DFT results

| compound | symmetry | method | remark | total energy with respect to the diamond structure [meV/atom] |
|---|---|---|---|---|
| C | R$\bar{3}$ | PBE+D4 | doubtful: it includes the strain energy of another functional's geometry | 839.5 |